First-principles data

amorphous oxide of In and Zn in the atomic ratio 5:1, In atom (bonded to 5 O; 3.83 Å from the defect) at an O vacancy (charge 0; the missing O was bonded to 1 In and 2 Zn; nearest metals Zn at 1.6 Å, Zn at 1.6 Å, In at 1.8 Å, In at 3.1 Å and In at 3.6 Å) | DFT-r2SCAN (remark: not checked against measurements; a learned potential made the glass; with the core hole its sign may differ) | initial-state In 1s binding-energy shift (relative to its element's mean in the defect-free film): 0.06 eV | initial-state In 1s binding-energy shift (relative to the same atom without the defect): 0.04 eV